Computed values

We ran DFT-PBE on In replacing Ti in ScTi3N4 [#221] (1 in 12) and found that its energy of substitution is 5.4 eV.
When As replacing N (site 2 of 4) in Hf5ZrN6 [#10] (1 in 12) is calculated with DFT-PBEsol, the energy of substitution is 5.3 eV.
When Pb replacing Y (site 1 of 3) in YScN2 [#156] (1 in 9) is calculated with SevenNet-l3i5 (machine-learned potential), the energy of substitution is 5.6 eV.
We ran DFT (LDA) on Ge replacing Al (site 1 of 2) in Ga3AlAs4 [#8] (1 in 4) (remark: doubtful: it includes the strain energy of another functional's geometry) and found that its energy of substitution is 1.6 eV.
We ran SevenNet-l3i5 (machine-learned potential) on Bi substituting for Ge (site 1 of 3) in Ge3Si7 [Cm] (1 in 9) and found that its energy of substitution is 1.5 eV.
We ran DFT-PBE on N substituting for O (site 1 of 3) in Ta2O5 [Pbam] (1 in 20) (remark: doubtful: it includes the strain energy of another functional's geometry) and found that its energy of substitution is 4.8 eV.
We ran PBE+D3(BJ) on Bi substituting for Te in InGaSeTe [R3m] (1 in 7) and found that its energy of substitution is 1.2 eV.
When F replacing O in ZrO2 [#68] (under -3.6% of biaxial strain in the (110) plane, 1 in 16) is calculated with DFT (LDA) (remark: doubtful: it includes the strain energy of another functional's geometry), the energy of substitution is 1.7 eV.
We ran DFT-PBEsol on Sb substituting for Sn (site 2 of 2) in SnC [P63mc] (1 in 16) (remark: doubtful) and found that its energy of substitution is 1.6 eV.
We ran PET-OMat-S (machine-learned potential) on S replacing As (site 4 of 5) in Al7P2As5 [#160] (1 in 15) and found that its energy of substitution is -0.3 eV.
When Se replacing Bi in half-Heusler YNiBi (1 in 8) is calculated with TPSS (remark: doubtful: it includes the strain energy of another functional's geometry), the energy of substitution is -0.2 eV.
When C replacing N (site 2 of 6) in InGaN2 [#156] (1 in 18) is calculated with AM05 (remark: doubtful: it includes the strain energy of another functional's geometry), the energy of substitution is 3.5 eV.
We ran SCAN on Bi replacing Ge in GeSi7 [#38] (1 in 4) (remark: doubtful: it includes the strain energy of another functional's geometry) and found that its energy of substitution is 1.7 eV.
When Se replacing Br in B2 CsBr (1 in 16) is calculated with DFT-PBEsol, the energy of substitution is 3.1 eV.
When Si substituting for Ge (site 2 of 2) in HfZrGe2O8 [I-4] (1 in 4) is calculated with DFT-PBE (remark: doubtful: it includes the strain energy of another functional's geometry), the energy of substitution is -3.1 eV.
We ran DFT (LDA) on Te substituting for P in Al2AsP [P-4m2] (1 in 8) (remark: doubtful: it includes the strain energy of another functional's geometry) and found that its energy of substitution is 1.3 eV.